Computed values

SrKBr₃ (space group R3̄), neutral Br vacancy, cell size N_atoms = 30
functional: r2SCAN+rVV10
total magnetization of the cell: 1 μB
largest single-site spin moment (m_max): 0.056 μB

ZrCs₂Cl₄Br₂ (space group C2/m), neutral Br vacancy, cell size N_atoms = 36
functional: DFT (PBEsol)
total magnetization of the cell: 1 μB
largest single-site spin moment (m_max): 0.219 μB

wurtz-stannite CdCu₂SiS₄, Br incorporated on the S sublattice (site 2 of 3), site fraction 1/16
functional: r2SCAN meta-GGA
total magnetization of the cell: 1 μB
largest single-site spin moment (m_max): 0.271 μB

In₂Sc₃Y₃N₈ (space group Pm), Hg incorporated on the In sublattice (site 1 of 2), site fraction 1/4
functional: r2SCAN+rVV10
total magnetization of the cell: 0.964 μB
largest single-site spin moment (m_max): 0.156 μB

Al₄In₃ScN₈ (space group P3m1), Cd incorporated on the Al sublattice (site 2 of 4), 8.33% Cd-doped
functional: r2SCAN meta-GGA
remark: doubtful
total magnetization of the cell: 0.497 μB
largest single-site spin moment (m_max): 0.070 μB

HfSnSe4 (space group P-3m1), Ga substituting for Sn, 1 in 6
functional: rev-vdW-DF2
remark: doubtful: the moment doesn't fit the electron count, so bands are partly filled on this k-mesh
total magnetization of the cell: 0.696 μB
largest single-site spin moment (m_max): 0.066 μB

Zn₃Cd₂O₅ (space group Imm2), Cu incorporated on the Zn sublattice (site 1 of 2), site fraction 1/9
functional: r2SCAN+D4
total magnetization of the cell: 1.003 μB
largest single-site spin moment (m_max): 0.658 μB

In3GaAl3P7 (space group Cm), neutral In vacancy (site 1 of 3), 42-atom cell
functional: r2SCAN meta-GGA
remark: doubtful
total magnetization of the cell: 1.046 μB

Ca3Gd4O9 (space group R3), In substituting for Ca (site 3 of 3), 1 in 6
functional: r2SCAN meta-GGA
remark: doubtful
total magnetization of the cell: 56.12 μB
largest single-site spin moment (m_max): 6.764 μB

tantala (space group Cmmm), Mo incorporated on the Ta sublattice, 8.33% Mo-doped
functional: MGGAC
total magnetization of the cell: 0.999 μB
largest single-site spin moment (m_max): 0.873 μB

SZO (space group Pnma), Ge incorporated on the O sublattice (site 1 of 2), site fraction 1/24
functional: r2SCAN meta-GGA
total magnetization of the cell: 2 μB
largest single-site spin moment (m_max): 0.717 μB

In₆N₅As (space group P3m1), neutral In vacancy (site 3 of 6), cell size N_atoms = 36
functional: PBEsol+SOC
remark: doubtful: the moment doesn't fit the electron count, so bands are partly filled on this k-mesh
total magnetization of the cell: 1.38 μB
largest single-site spin moment (m_max): 0.327 μB
maximum absolute local orbital moment: 0.001 μB

TiSr₆O₈ (space group Fm3̄m), Sc incorporated on the Sr sublattice, site fraction 1/12
functional: DFT (PBEsol)
remark: doubtful
total magnetization of the cell: 0.215 μB
largest single-site spin moment (m_max): 0.099 μB

lithium orthoniobate (space group I4̄3m), Si incorporated on the Li sublattice, site fraction 1/12
functional: r2SCAN meta-GGA
total magnetization of the cell: 1 μB
largest single-site spin moment (m_max): 0.328 μB

AlGa₅In₂P₈ (space group P3m1), neutral Ga vacancy (site 4 of 5), cell size N_atoms = 48
functional: AM05
remark: doubtful
total magnetization of the cell: 1 μB

germanium carbide (space group P3m1), Sb incorporated on the Ge sublattice (site 5 of 5), 20% Sb-doped
functional: DFT (PBEsol)
total magnetization of the cell: 0.982 μB
largest single-site spin moment (m_max): 0.223 μB